DFT results

Q: What does r²SCAN+rVV10 give for amorphous 57.7PbO-19.4Bi₂O₃-22.9SiO₂ (mol%) (remark: a learned potential made the glass; the cells have voids; this method failed its lab check; its conductivities tend to be low)?
A: The Allen-Feldman thermal conductivity (100 K) is 0.205 W/(m K), the Allen-Feldman thermal conductivity (150 K) is 0.256 W/(m K), the Allen-Feldman thermal conductivity (200 K) is 0.291 W/(m K), the Allen-Feldman thermal conductivity (250 K) is 0.315 W/(m K), the Allen-Feldman thermal conductivity (400 K) is 0.353 W/(m K) and the Allen-Feldman thermal conductivity (500 K) is 0.364 W/(m K).